DFT results

crystal & symmetry & system & theory & remark & formation energy per atom [eV/atom] \\
\hline
TiMo2SiC4 & P3m1 & P3m1 order with 10% unlike pairs & SevenNet-l3i5 (machine-learned potential) & - & 0.15 \\
rorisite (CaFCl) & P4/nmm & - & r²SCAN+D3(BJ) & doubtful: it includes the strain energy of another functional's geometry & -3.58 \\
ScGaO$_{3}$ & R3c & - & GGA-PBEsol & - & -2.74 \\
PbCdSeTe & P3m1 & - & PET-OMAD-S (machine-learned potential) & - & -0.30 \\
cesium silver antimony chloride double perovskite & Fm-3m & - & PW91 & doubtful: it includes the strain energy of another functional's geometry & -1.36 \\
IrPd3GeSi3 & Pm & - & optB88-vdW & - & -0.44 \\
HfZrCl$_{8}$ & P2 & - & optB88-vdW & - & -2.20 \\
full-Heusler CrRu$_{2}$Al & Fm-3m & - & GGA-PBEsol & not the ground state & -0.31 \\
TiW3Co8 & P-4m2 & - & PET-OMat-S (machine-learned potential) & - & -0.06 \\
CoPd2Si6 & I4/mmm & - & GGA-PBEsol & - & -0.40 \\
Ge$_{3}$SSe$_{2}$ & Immm & - & r²SCAN & - & -0.14 \\
GaAl$_{6}$As$_{7}$ & R3m & - & MACE-MPA-0+D3(BJ) (machine-learned potential) & - & -0.41 \\
ScB$_{5}$As$_{6}$ & Amm2 & - & DFT-LDA & doubtful: it includes the strain energy of another functional's geometry & 0.47 \\
GaAlSb2 & F-43m & - & PET-OMAD-S (machine-learned potential) & - & -0.12 \\
VPtS$_{2}$Se$_{2}$ & P-3m1 & - & GGA-PBE & doubtful: it includes the strain energy of another functional's geometry & -0.55 \\
ThCu$_{2}$H$_{2}$ & P6/mmm & - & r²SCAN+rVV10 & - & -0.29 \\